| compound | symmetry | system | method | remark | result |
|---|---|---|---|---|---|
| Ni2ZnGa | P4/mmm | - | SevenNet-0 (machine-learned potential) | doubtful: it relaxed to a cell whose proportions differ from the given one's by over 8% | bulk modulus 147 GPa |
| cotunnite-type BaCl2 | - | - | PBE | - | calculated widest gap in the density of states around EF 5.022 eV; calculated E_LUMO − E_HOMO 5.022 eV |
| Cs3BrI2 | Cmmm | (100) surface, 9.4 Å film | PBEsol | - | calculated Eg (direct) 3.284 eV |
| 1T-SnSe2 | P-3m1 | Se-site As, 1 of 18 replaced | PBE+D3(BJ) | - | unit-cell parameter a 3.885 Å; c-axis length 5.711 Å; average distance from the impurity site to the 3 nearest atoms 2.753 Å; relative variation of the volume per atom -2.524 % |